{"formula": "HfZrGe2O8", "sg": "Pmmm", "xc": "r2SCAN", "average electron effective mass [mₑ]": 0.28}
{"formula": "LuScTa2O8", "sg": "P2", "case": "+2.25% uniaxial strain along [001], other dimensions held", "xc": "PBE", "remark": "doubtful", "average electron effective mass [mₑ]": 2.48}
{"formula": "ScGaAl2O6", "sg": "R3", "xc": "PBE", "average electron effective mass [mₑ]": 0.45}
{"formula": "hafnium titanate", "sg": "P21212", "case": "-2% biaxial strain in the (001) plane", "xc": "PBE", "remark": "doubtful", "average electron effective mass [mₑ]": 5.28}
{"formula": "SrSnBr4", "sg": "P4/nmm", "case": "at 2 GPa", "xc": "rVV10", "average electron effective mass [mₑ]": 0.48}
{"formula": "YGaAl6O12", "sg": "P1", "xc": "PBE", "average electron effective mass [mₑ]": 0.37}
{"formula": "21R-silicon carbide", "sg": "R3m", "case": "+0.75% uniaxial strain along [1-100]", "expt.": "unstrained SiC (α, P63mc): electron mass = 0.6 m_e (averaged effective mass)", "xc": "PBEsol", "average electron effective mass [mₑ]": 0.44}
{"formula": "LiBiSn2O6", "sg": "R3", "case": "at 6 GPa", "xc": "PBE", "average electron effective mass [mₑ]": 0.93}
{"formula": "PbFBr", "sg": "P4/nmm", "case": "on the lattice of PbFCl", "xc": "SCAN", "average electron effective mass [mₑ]": 0.40}
{"formula": "CdZn4Se5", "sg": "I-4m2", "case": "+2.4% biaxial strain in the (001) plane, other dimensions held", "xc": "LDA", "average electron effective mass [mₑ]": 0.07}
{"formula": "Li6Se2ClI", "sg": "P4/mmm", "xc": "r2SCAN", "remark": "doubtful", "average electron effective mass [mₑ]": 0.36}
{"formula": "ScYO3", "sg": "R32", "xc": "r2SCAN", "average electron effective mass [mₑ]": 2.42}
{"formula": "Na5InSe2S2", "sg": "P21", "case": "+1% uniaxial strain along [001], other dimensions held", "xc": "PBEsol", "average electron effective mass [mₑ]": 0.23}
{"formula": "Cd3Zn3S5Se", "sg": "P3m1", "xc": "PBEsol", "average electron effective mass [mₑ]": 0.12}
{"formula": "Li2PbHfSe4", "sg": "Pmm2", "case": "at 1 GPa", "xc": "LDA", "remark": "doubtful: the gap is so narrow that the bands may be inverted", "average electron effective mass [mₑ]": 0.41}
{"formula": "Sr2ZrSnO6", "sg": "Fm-3m", "xc": "PBEsol", "average electron effective mass [mₑ]": 0.37}